Computed values

Within HSE06, the point defect Vac(B) (q = 0) in CaRu2Zn2B [P4/mmm, tetragonal] (24-atom host supercell) is found to have a density of states within about 0.4 eV of the Fermi energy of 0.585 states/eV per atom.

Within M06-SX, the point defect Pb(In) in BaMgAg2In2 [P-3m1, trigonal] (dopant: Pb, 25%) is found to have a density of states within about 0.4 eV of the Fermi energy of 0.347 states/eV per atom.

The point defect Vac(P) (q = 0) in Y8GaP3Se4 [R-3m, rhombohedral] (32-atom host supercell) was studied in PBEsol, where its density of states within about 0.4 eV of the Fermi energy equals 0.368 states/eV per atom.

The point defect Ga(As) (q = 0) (site 2 of 3) in Ga6Al2N5As3 [P1, triclinic] (32-atom host supercell) was studied in PBEsol (remark: doubtful: it relaxed to a cell whose proportions differ from the given one's by over 8%), where its density of states within about 0.4 eV of the Fermi energy equals 0.117 states/eV per atom.

A neutral Y vacancy (5-fold site) in Y8NSe3S3 [R-3m] (30-atom cell) was studied in PBEsol, where its density of states within about 0.4 eV of the Fermi energy equals 0.419 states/eV per atom.

The point defect Zn(Sn) (next to 6 In and 6 Sn) in In7Sn5 [Pmm2, orthorhombic] (1 out of 15) was studied in HISS, where its density of states within about 0.4 eV of the Fermi energy equals 0.395 states/eV per atom.

Within WC, Cu3SbS4 [P-43m] is found to have a density of states within about 0.4 eV of the Fermi energy of 0.353 states/eV per atom.

The point defect Ni(Si) (q = 0) in Hf2NiSi2 [P4/mbm, tetragonal] (30-atom host supercell) was studied in r2SCAN+rVV10, where its density of states within about 0.4 eV of the Fermi energy equals 0.377 states/eV per atom.

MoIrSi [Pnma] was studied in HSE12s, where its density of states within about 0.4 eV of the Fermi energy equals 0.551 states/eV per atom.

The point defect C(N) (next to 1 Mo and 5 Nb) in Nb3MoN4 [Amm2, orthorhombic] (dopant: C, 8.33%) was studied in PBEsol, where its density of states within about 0.4 eV of the Fermi energy equals 0.206 states/eV per atom.

Hf3Ti4N7 [R-3m, rhombohedral] was studied in r²SCAN, where its density of states within about 0.4 eV of the Fermi energy equals 0.360 states/eV per atom.

Ag substituting for Mg in MgNi4Sb [F-43m] (1 in 4) was studied in LDA, where its density of states within about 0.4 eV of the Fermi energy equals 1.028 states/eV per atom.